Computed values

When PdTl2Cl6 in Fm-3m is calculated with DFT-PBEsol (remark: doubtful), the hole conductivity effective mass (directional harmonic mean) is 1.778 m₀. We ran DFT-HSE06 on ordered Sn0.25Si0.75 in Pmma and found that its density of states N(E) averaged over approximately EF ± 0.2 eV is 0.051 states/eV per atom. When lead metatantalate in P4/mmm is calculated with DFT-HSE06, the theoretical band-gap energy is 3.42 eV. We ran PET-OMat-S (machine-learned potential) on Ga3AlN3Sb in Cm ((001) in-plane biaxial strain of -2.4%) (remark: without LO-TO splitting) and found that its highest Γ-point phonon frequency is 574 cm^-1.